r2SCAN run on AuAg2Mg (space group #139) finished: shear modulus G = 32 GPa, Young modulus = 87 GPa
r2SCAN run on LiInGe2O6 (space group C2/c) finished: shear modulus G = 45 GPa, Young modulus = 117 GPa
r2SCAN run on NiMg7O8 (space group #123) finished: shear modulus G = 131 GPa, Young modulus = 313 GPa
r2SCAN run on BaCd2P2 (space group P-3m1) finished: shear modulus G = 35 GPa, Young modulus = 86 GPa
r2SCAN run on IrCaO4 (space group #4) finished: shear modulus G = 59 GPa, Young modulus = 152 GPa
r²SCAN+rVV10 run on IrMoTi2 (space group #225) finished: shear modulus G = 95 GPa, Young modulus = 249 GPa
r2SCAN run on IrGa3Hg8Cu4S16 (space group #82) finished: shear modulus G = 18 GPa, Young modulus = 51 GPa
r2SCAN run on BiPt2O4 (space group I41/a) finished: shear modulus G = 49 GPa, Young modulus = 135 GPa
r2SCAN run on In2Zn3F8 (space group #166) finished: shear modulus G = 8 GPa, Young modulus = 21 GPa
r2SCAN run on Ni8Ge (space group I4/mmm) finished: shear modulus G = 91 GPa, Young modulus = 238 GPa
r2SCAN run on BaAgBi (space group P63/mmc) finished: shear modulus G = 24 GPa, Young modulus = 60 GPa
r2SCAN run on Mg6BaGe2 (space group #123) finished: shear modulus G = 34 GPa, Young modulus = 82 GPa
r²SCAN+rVV10 run on Zr6Co23 (space group Fm-3m) finished: shear modulus G = 91 GPa, Young modulus = 234 GPa
r²SCAN+rVV10 run on NaCl-type mercuric telluride finished: shear modulus G = 19 GPa, Young modulus = 52 GPa; vs expt.: HgTe (F-43m): shear modulus 14.6 GPa (290 K, Hill average from single-crystal stiffnesses), Young's modulus 39.4 GPa (290 K, Hill average from single-crystal stiffnesses)
r2SCAN run on KPdSn2 (space group Cmcm) finished: shear modulus G = 17 GPa, Young modulus = 44 GPa
r2SCAN run on SrHCl (space group P4/nmm) finished: shear modulus G = 26 GPa, Young modulus = 65 GPa